- InCd6CuO8 in P-42m, neutral vacant cadmium site (site 3 of 3), 32-atom simulation cell, with respect to the elemental phases: MACE-MPA-0 (machine-learned potential) E_f 2.7 eV
- Al2Ga2BAs5 in Cm, neutral native boron interstitial, 30-atom simulation cell, with respect to the elemental phases: DFT (PBEsol) E_f 1.9 eV
- Zn7CdS7Se in Pm, neutral vacant sulfur site (site 7 of 7), 32-atom simulation cell, with respect to the elemental phases: DFT (PBEsol) E_f 3.6 eV
- Ag3RuSc4 in P4/mmm, neutral vacant scandium site (13-fold site), 32-atom simulation cell, with respect to the elemental phases: HSE06 hybrid DFT (remark: doubtful: it includes the strain energy of another functional's geometry) E_f 3.6 eV
- AlTiSr2O6 in Fm-3m, neutral vacant titanium site, 40-atom simulation cell, with respect to the elemental phases: MS1 (remark: doubtful: it includes the strain energy of another functional's geometry) E_f 17.0 eV
- Al8CuPtRh2 in C222, neutral aluminum on the copper site, 48-atom simulation cell, with respect to the elemental phases: r2SCAN+rVV10 (remark: doubtful) E_f 0.6 eV
- TiMo3Se8 in P-6m2, neutral Ti interstitial, 36-atom cell, from the pure elements: r2SCAN+D3(BJ) (remark: doubtful: the cells may differ in a second way, such as a distortion that only some of them made, so their differences needn't come from the stated change) E_f -0.7 eV
- PdTi4S8 in F-43m, neutral vacant palladium site, 52-atom simulation cell, with respect to the elemental phases: N12 E_f 0.1 eV
- Ti2HfSiO8 in Imm2, neutral silicon on the titanium site (site 1 of 2), 48-atom simulation cell, with respect to the elemental phases: r2SCAN+D3(BJ) (remark: doubtful: the cell's symmetry or starting geometry may have kept it from a lower structure) E_f 2.0 eV
- Ta2ScBa3O9 in P-3m1, neutral native oxygen interstitial, 30-atom simulation cell, with respect to the elemental phases: r2SCAN meta-GGA E_f -1.3 eV
- TiHf5N6 in P2/m, neutral titanium on the hafnium site (site 3 of 3), 24-atom simulation cell, with respect to the elemental phases: DFT (PBEsol) E_f 0.1 eV
- Zn6S5Se in Pm, neutral vacant sulfur site (site 5 of 5), 24-atom simulation cell, with respect to the elemental phases: r2SCAN+SOC (remark: doubtful: it includes the strain energy of another functional's geometry) E_f 4.1 eV
- La6As2SeS3 in C2/m, neutral vacant sulfur site (site 1 of 2), 36-atom simulation cell, with respect to the elemental phases: DFT (PBEsol) E_f 5.0 eV
- GaIn3PSb3 in R3m, neutral vacant antimony site (next to 4 In), 32-atom simulation cell, with respect to the elemental phases: r2SCAN+SOC (remark: doubtful: it includes the strain energy of another functional's geometry) E_f 2.4 eV
- MgCaSb2 in Pmmn, neutral antimony on the magnesium site, 32-atom simulation cell, with respect to the elemental phases: DFT-LDA (remark: doubtful: it includes the strain energy of another functional's geometry) E_f 1.9 eV
- Cd8SSeTe6 in R3m, neutral sulfur on the tellurium site (site 3 of 6), 48-atom simulation cell, with respect to the elemental phases: PET-OMAD-S (machine-learned potential) E_f -0.4 eV